crystal & symmetry & system & functional & average DOS within approximately ±0.2 eV of the Fermi level [states/eV per atom] & spin polarisation in the vicinity of the Fermi level [%] & maximum site-projected spin moment [Bohr magnetons] \\
\hline
FeCu2Al4 & R-3m & (0001) surface, 13.2 Å film & MS-B86bl & 0.328 & 43.88 & 1.041 \\